With LDA, we obtain for hexagonal VSi<sub>2</sub> (-1.2% uniaxial strain along [11-20]) an electronic density of states near the Fermi level (within about 0.2 eV) of 0.589 states/eV per atom, a ΔE vs. the undeformed cell of 2.260 meV per atom and a uniaxial stress (+ tensile, − compressive) of -4.814 GPa.

Calculations on Ca2HgNBi [P4/mmm] with r2SCAN yield an electronic density of states near the Fermi level (within about 0.2 eV) of 0.271 states/eV per atom, a Voigt–Reuss–Hill shear modulus of 33.90 GPa, a Hill-averaged Young's modulus of 86.18 GPa, a C11 of 113.0 GPa, a C12 of 28.32 GPa and a C13 of 44.68 GPa.

Calculations on TiMo7 [P4/mmm] with r2SCAN yield an electronic density of states near the Fermi level (within about 0.2 eV) of 0.493 states/eV per atom.

With vdW-DF, we obtain for rhombohedral perovskite LaCuO<sub>3</sub> an electronic density of states near the Fermi level (within about 0.2 eV) of 0.315 states/eV per atom.

With HSEsol+SOC, we obtain for TaWMo<sub>2</sub>As<sub>4</sub> [Amm2] an electronic density of states near the Fermi level (within about 0.2 eV) of 0.274 states/eV per atom.

Calculations on IrAlO<sub>4</sub> [Cmmm] with HSEsol yield an electronic density of states near the Fermi level (within about 0.2 eV) of 0.272 states/eV per atom.

Calculations on Mg<sub>3</sub>Pd<sub>2</sub>AuGa<sub>3</sub> [P-62m] with AM05 yield an electronic density of states near the Fermi level (within about 0.2 eV) of 0.351 states/eV per atom.

With HSE06, we obtain for Rh<sub>2</sub>AuZn<sub>3</sub> [Cmmm] an electronic density of states near the Fermi level (within about 0.2 eV) of 0.141 states/eV per atom.

With SCAN, we obtain for SnWSSe<sub>3</sub> [P3m1] (on the lattice of TiWSSe3) an electronic density of states near the Fermi level (within about 0.2 eV) of 0.211 states/eV per atom.

Calculations on Mo<sub>3</sub>Ru [P4/mmm] (on the lattice of Ta3Ru) with r2SCAN yield an electronic density of states near the Fermi level (within about 0.2 eV) of 1.255 states/eV per atom and an average Fermi velocity of 3.235 10⁵ m/s.

Measurements on unstrained Fe3Sn (D0_19, P63/mmc) find an ordered moment of 2.27 μB (for Fe, 77 K). Calculations on D019 Fe<sub>3</sub>Sn (-0.5% uniaxial strain along [1-100]) with r2SCAN yield an electronic density of states near the Fermi level (within about 0.2 eV) of 0.531 states/eV per atom, a spin polarization near the Fermi level of -31.37 % and a largest local spin magnetic moment μ<sub>spin</sub> of 2.793 μ_B.

Calculations on BaAuIn3 [I4mm] with HSE06 yield an electronic density of states near the Fermi level (within about 0.2 eV) of 0.354 states/eV per atom, a Voigt–Reuss–Hill shear modulus of 24.66 GPa, a Hill-averaged Young's modulus of 63.45 GPa, a C11 of 86.36 GPa, a C12 of 18.17 GPa and a C13 of 39.89 GPa.

Calculations on TaZrVN3 [P-6] (on the lattice of TaNbVN3) with HSE06 yield an electronic density of states near the Fermi level (within about 0.2 eV) of 0.229 states/eV per atom.

Calculations on Ba<sub>5</sub>Mg [P-62m] with PBEsol yield an electronic density of states near the Fermi level (within about 0.2 eV) of 1.338 states/eV per atom, a Voigt–Reuss–Hill shear modulus of 4.70 GPa, a Hill-averaged Young's modulus of 12.10 GPa, a C11 of 16.86 GPa, a C12 of 10.31 GPa and a C13 of 2.46 GPa.

With LDA, we obtain for Ta<sub>5</sub>NbC<sub>4</sub> [P4/m] (at 6 GPa) an electronic density of states near the Fermi level (within about 0.2 eV) of 0.415 states/eV per atom.

With r2SCAN, we obtain for Mo6B3C [Amm2] an electronic density of states near the Fermi level (within about 0.2 eV) of 0.475 states/eV per atom.

With rev-vdW-DF2, we obtain for TaRu [Pnma] an electronic density of states near the Fermi level (within about 0.2 eV) of 0.809 states/eV per atom.

Calculations on LaSc<sub>2</sub>NC<sub>2</sub> [P-3m1] with r2SCAN yield an electronic density of states near the Fermi level (within about 0.2 eV) of 0.958 states/eV per atom.

With LDA, we obtain for TiRhNiCu [Pmmm] an electronic density of states near the Fermi level (within about 0.2 eV) of 0.269 states/eV per atom and an average Fermi velocity of 3.091 10⁵ m/s.

With r2SCAN, we obtain for BaRhAs<sub>2</sub> [R-3m] an electronic density of states near the Fermi level (within about 0.2 eV) of 0.418 states/eV per atom, an average Fermi velocity of 5.511 10⁵ m/s, an isotropically averaged Drude plasma energy of 3.971 eV, an ω<sub>p</sub> (basal plane) of 4.423 eV, a Drude plasma energy ħω_p along the c axis of 2.863 eV and a ⟨ρλ⟩ (orientational average) of 19.20 10⁻¹⁶ Ω m².

Calculations on In<sub>3</sub>Al<sub>2</sub>N<sub>4</sub>As [R3m] (-1% biaxial strain in the (10-10) plane) with HSE06 yield an electronic density of states near the Fermi level (within about 0.2 eV) of 0.047 states/eV per atom, a ΔE vs. the undeformed cell of 2.090 meV per atom and an average in-plane stress (tensile positive) of -2.239 GPa.

Calculations on TaCuGaAl [Pmmm] with N12 yield an electronic density of states near the Fermi level (within about 0.2 eV) of 0.234 states/eV per atom, an average Fermi velocity of 6.977 10⁵ m/s, a Voigt–Reuss–Hill shear modulus of 95.33 GPa, a Hill-averaged Young's modulus of 237.8 GPa, an isotropically averaged Drude plasma energy of 5.143 eV and a ⟨ρλ⟩ (orientational average) of 15.91 10⁻¹⁶ Ω m².

With LDA, we obtain for Au<sub>3</sub>Cu<sub>5</sub> [Cmmm] (+2.4% biaxial strain in the (001) plane, other dimensions held) an electronic density of states near the Fermi level (within about 0.2 eV) of 0.297 states/eV per atom.

Calculations on MgZnAl [I4mm] with SCAN yield an electronic density of states near the Fermi level (within about 0.2 eV) of 0.306 states/eV per atom and an average Fermi velocity of 12.17 10⁵ m/s.